First-principles data

Crystal & Space group & System & Functional & Result \\
\hline
gadolinium disilicate & P2_1/c & neutral missing O atom (v_O), O-rich & r²SCAN & formation enthalpy 5.70 eV \\
scandium hafnium sulfide (ScHf5S8) & C2/m & - & r²SCAN & V/N 19.1 Å³ per atom \\